gaseous Sn(NHtBu)4 by PBE0-D3(BJ) => d_min(Sn-N), central atom to ligand 2.021 Å, largest Sn-N separation between central Sn and a ligand N 2.031 Å, q_IAO of the central Sn 1.46 e, net Bader charge on the Sn center 2.17 e
gaseous Sn(iPr-fmd)2, iPr-fmd: N,N'-diisopropylformamidinato by PBE0-D3(BJ) => d_min(Sn-N), central atom to ligand 2.188 Å, largest Sn-N separation between central Sn and a ligand N 2.451 Å, q_IAO of the central Sn 0.70 e, net Bader charge on the Sn center 1.24 e